[ωB97M-V//r2SCAN+rVV10] adsorbate-free wurtzite ZnO(101̄0), reaction Zn(tfac)2* + 2 H* (on O) → Zn vacancy holding 2 H + Zn(tfac)2(g) (tfac = trifluoroacetylacetonate) at a top Zn atom (originally bonded to 3 O), 1.34 nm^2 surface supercell (remark: not checked against measurements; a state may be metastable; crowded by its periodic images): energy change on desorption of the etch product = 3.32 eV
[r²SCAN] amorphous In-Ga-Zn oxide (In:Ga:Zn = 2:1:2), O atom (bonded to 2 In and 2 Zn; 3.35 Å from the defect) at interstitial H (charge +1; as a hydroxyl; nearest metals Ga at 2.3 Å, Zn at 2.4 Å, Ga at 2.5 Å, Ga at 2.9 Å and In at 3.3 Å) (remark: such values missed their lab check; a learned potential made the glass; includes a lasting rearrangement of the glass): ¹⁷O NMR quadrupolar coupling parameter C_Q = -2.54 MHz, EFG asymmetry parameter η = 0.64